Compound	Space group	System	Functional	Formation energy [eV]
VMnGaC	P-3m1	neutral Mn vacancy, 32-atom cell, from the pure elements	r²SCAN	2.14